First-principles data

alpha-ThSi2-type LaSi2 [I41/amd] | LAK | formation energy -0.57 eV per atom; vs observed: formation enthalpy -44.4 kcal/mol (298 K)
LuNi2B2C [I4/mmm] | LAK | volume 10.7 Å³ per atom